Calculated properties

wurtzite AlN [P63mc], Hf on Al's site next to Mg on Al's site, charge +1, spin 1/2, about Cs symmetry, nucleus: N with 3 Al at 1.91 Å and 1 Mg at 2.18 Å, with the most spin; DFT-HSE06; integrated p spin density inside the atomic PAW sphere 0.431 electrons
bare θ-TaN(0001), ending in Ta, surface Ta atom (bonded to 3 N, and to O of the adsorbate; level with the adsorbate-free surface's top heavy atom; one of 2 alike) beside reacted HCOOH (split into CH2O (on Ta) and O (on Ta)), coverage 1.12 × 10¹⁴ cm⁻²; r2SCAN ΔSCF on r2SCAN+rVV10 geometries (remark: its lab check passed, but had no case like this; the surface is metastable, as it has a lower form; other products may be lower); Ta 4f7/2 binding energy shift relative to the substrate peak -0.54 eV; Ta 4f7/2 core-level shift excluding final-state screening, relative to the same line of the substrate -0.14 eV; final-state contribution to the Ta 4f7/2 core-level shift relative to the substrate peak -0.40 eV
complex formation step C3H4N2 + [Au(C3H4N2)(H2O)3]³⁺ ⇌ [Au(C3H4N2)2(H2O)2]³⁺ + H2O in aqueous medium, ligand, in any protonation state: imidazole; ωB97M-V/C-PCM//B3LYP-D4 with no outer waters (remark: the same calculation in ωB97M-V/SMD missed its lab check); log10 of the association constant at 25 °C 25.5
N2H4* → NH2NH* + H* step on an Ru(0001) slab with 3.1 Me-amd per nm² already adsorbed, 1.59 nm² cell, Me-amd: N,N'-dimethylacetamidinate; harmonic transition-state theory on optB88-vdW//rev-vdW-DF2 (remark: the same calculation in rev-vdW-DF2 missed its lab check on clean surfaces' barriers); log10(k_f/s⁻¹) at 200 °C 6.4; log10(k_f/s⁻¹) at 300 °C 7.6; log10(k_f/s⁻¹) at 400 °C 8.4; log10 of the reverse rate coefficient in s⁻¹ per surface site at 300 °C, for unit coverages of the reacting species 0.3
wurtzite GaN [P63mc], Cd on Ga's site next to Ge on Ga's site, in its lowest form at each charge; HSEsol (remark: not checked against measurements); minimum principal component of the elastic dipole tensor, charge state +1, Fermi level at the valence band maximum (positive for expansion) 6.4 eV; intermediate principal value of the force dipole tensor (elastic dipole, positive for dilation of the crystal) in the +1 charge state, E_F at the valence band top 8.8 eV; largest principal value of the elastic dipole tensor in charge state +1 with the Fermi level at the VBM (positive for lattice expansion) 12.5 eV
tetragonal SrTiO3 [I4/mcm], Co on Ti's site, charge 0, spin 1/2, about C1 symmetry, nucleus: Sr with 12 O at 2.68 to 2.83 Å, 3.33 Å from the atom with the most spin; r2SCAN on HSE06 geometries (remark: some of the distortion may be the host's own; the isotropic part lacks core polarization); isotropic ⁸⁷Sr hyperfine coupling constant -1.76 MHz; axial hyperfine constant b(⁸⁷Sr) (with A∥ = a + 2b) -0.38 MHz
PH2 on the Co/Si-terminated (110) surface of CoSi2; RPBE//rev-vdW-DF2 (remark: the same calculation in rev-vdW-DF2 missed its lab check); energy of formation from PH3(g) and H2(g) -0.73 eV
surface reaction NbI5* → NbI4* + I* over Si-terminated NbSi2(10-12) with a preadsorbed I density of 5.2 per nm², lateral cell area: 1.53 nm²; harmonic transition-state theory on r2SCAN+rVV10//rev-vdW-DF2 (remark: the same calculation in rev-vdW-DF2 missed its lab check on clean surfaces' barriers; any barrier to entering the layer is left out; only an estimate, as no saddle converged; may be too fast, as any rise to the separated fragments isn't counted); log10(s_r) at 300 °C, with s_r the reactive sticking coefficient without blocking by the layer 0.0